Calculated properties

CNCl [Pmmn] | r²SCAN+D4 | ρ: 1.72 g/cm^3 | energy above the lowest-energy combination of other phases: 455 meV atom⁻¹
ReIr₃ [P6₃/mmc] | GGA-PBE | B0: 363 GPa
WReIrB6 [Cm] | r²SCAN | average volume per atom: 9.3 Å³ per atom
HfS₂ [P6₃/mmc] | HSE06 | calculated minimum direct band gap: 1.83 eV